{"formula": "α-quartz germanium(IV) oxide", "sg": "P3121, no. 152", "case": "N_{O}-Al_{Ge} pair, charge +1, spin 1/2, about C1 symmetry, nucleus: Ge with 4 O at 1.72 to 1.88 Å, 2.92 Å from the atom with the most spin", "xc": "r²SCAN on HSE06 geometries", "⁷³Ge NQCC (eQV_zz/h) [MHz]": -55.3, "integrated spin magnetization in the atom's Voronoi volume [electrons]": 0.002}